{"compound": "KF·4H2O", "space_group": "P21/c", "method": "HSE", "calculated least direct gap [eV]": 7.29, "calculated band gap with spin-orbit coupling [eV]": 7.26}
{"compound": "FrTlCuF6", "space_group": "Imma", "method": "HSE", "calculated least direct gap [eV]": 3.10, "calculated band gap with spin-orbit coupling [eV]": 3.10}
{"compound": "Ra2LaPaO6", "space_group": "Fm-3m", "method": "HSE", "calculated least direct gap [eV]": 4.89, "calculated band gap with spin-orbit coupling [eV]": 4.50, "calculated least direct gap with spin-orbit coupling [eV]": 4.50}
{"compound": "AlPaGeO6", "space_group": "P-31c", "method": "HSE", "calculated least direct gap [eV]": 4.72, "calculated band gap with spin-orbit coupling [eV]": 4.50, "calculated least direct gap with spin-orbit coupling [eV]": 4.57}
{"compound": "KNaGa2Cl8", "space_group": "R-3", "method": "HSE", "calculated least direct gap [eV]": 6.05, "calculated band gap with spin-orbit coupling [eV]": 6.02}
{"compound": "BaGa2UBr8", "space_group": "P2/m", "method": "HSE", "calculated least direct gap [eV]": 2.26}
{"compound": "BaAlBO4", "space_group": "Cm", "method": "HSE", "calculated least direct gap [eV]": 6.10, "calculated band gap with spin-orbit coupling [eV]": 6.06}
{"compound": "Rb3CdNi2F9", "space_group": "P-3m1", "method": "HSE", "calculated least direct gap [eV]": 6.04}
{"compound": "RbAcGeO4", "space_group": "P21/m", "method": "HSE", "calculated least direct gap [eV]": 5.18, "calculated band gap with spin-orbit coupling [eV]": 5.16, "calculated least direct gap with spin-orbit coupling [eV]": 5.16}
{"compound": "CsK2TaPo4", "space_group": "I-42m", "method": "HSE", "calculated least direct gap [eV]": 1.56, "calculated band gap with spin-orbit coupling [eV]": 1.12, "calculated least direct gap with spin-orbit coupling [eV]": 1.12}
{"compound": "vanadium(IV) sulfate (V(SO4)2)", "space_group": "P1", "method": "HSE", "calculated least direct gap [eV]": 2.42}
{"compound": "LiLa4CuO8", "space_group": "Cmmm", "method": "HSE", "calculated least direct gap [eV]": 2.77, "calculated band gap with spin-orbit coupling [eV]": 2.64}
{"compound": "Pm2TbHoN4", "space_group": "P2/m", "method": "HSE", "remark": "4f levels left out", "calculated least direct gap [eV]": 0.68}
{"compound": "Zn2AsCl", "space_group": "I-42d", "method": "HSE", "calculated least direct gap [eV]": 2.40, "calculated band gap with spin-orbit coupling [eV]": 2.24}
{"compound": "Rb2Sc2UTe6", "space_group": "C2/m", "method": "r²SCAN+rVV10", "calculated least direct gap [eV]": 0.73}
{"compound": "K2SrMgCl6", "space_group": "P21/c", "method": "HSE", "calculated least direct gap [eV]": 6.86, "calculated band gap with spin-orbit coupling [eV]": 6.83}
{"compound": "Y3In3TiS8", "space_group": "R-3m", "method": "HSE", "calculated least direct gap [eV]": 0.30, "calculated band gap with spin-orbit coupling [eV]": 0.30, "calculated least direct gap with spin-orbit coupling [eV]": 0.30}
{"compound": "Mg2GeS4", "space_group": "Pnma", "method": "HSE", "calculated least direct gap [eV]": 3.61, "calculated band gap with spin-orbit coupling [eV]": 3.49}
{"compound": "ScInF6", "space_group": "R-3", "method": "HSE", "calculated least direct gap [eV]": 8.37, "calculated band gap with spin-orbit coupling [eV]": 8.36}
{"compound": "RbNpS2", "space_group": "P63/mmc", "method": "HSE", "calculated least direct gap [eV]": 1.40}
{"compound": "Ba4SrCl10", "space_group": "I4/m", "method": "HSE", "calculated least direct gap [eV]": 6.79, "calculated band gap with spin-orbit coupling [eV]": 6.79}
{"compound": "RbMnO2", "space_group": "P-1", "method": "HSE", "calculated least direct gap [eV]": 3.80}
{"compound": "Ho5Tc2O12", "space_group": "C2/m", "method": "HSE", "remark": "4f levels left out", "calculated least direct gap [eV]": 1.32}
{"compound": "Ca2ScUS6", "space_group": "P21/c", "method": "HSE", "calculated least direct gap [eV]": 2.48}
{"compound": "CsZn2InCl8", "space_group": "R-3", "method": "HSE", "calculated least direct gap [eV]": 3.99, "calculated band gap with spin-orbit coupling [eV]": 3.91}
{"compound": "Ba3Rh2RuO9", "space_group": "R3m", "method": "HSE", "calculated least direct gap [eV]": 1.46}
{"compound": "PbP2O6", "space_group": "P21/c", "method": "HSE", "calculated least direct gap [eV]": 5.90, "calculated band gap with spin-orbit coupling [eV]": 5.47, "calculated least direct gap with spin-orbit coupling [eV]": 5.47}
{"compound": "AsTe", "space_group": "P-1", "method": "HSE", "calculated least direct gap [eV]": 0.54, "calculated band gap with spin-orbit coupling [eV]": 0.29, "calculated least direct gap with spin-orbit coupling [eV]": 0.54}
{"compound": "KNaS2O7", "space_group": "P-1", "method": "HSE", "calculated least direct gap [eV]": 7.57, "calculated band gap with spin-orbit coupling [eV]": 7.51}
{"compound": "LaPuNIBr2", "space_group": "C2/m", "method": "HSE", "calculated least direct gap [eV]": 2.42}
{"compound": "C14H10N6O4Zn", "space_group": "Cc", "method": "HSE", "calculated least direct gap [eV]": 4.45, "calculated band gap with spin-orbit coupling [eV]": 4.43}
{"compound": "LiBaP", "space_group": "P63/mmc", "method": "HSE", "calculated least direct gap [eV]": 1.68, "calculated band gap with spin-orbit coupling [eV]": 1.66}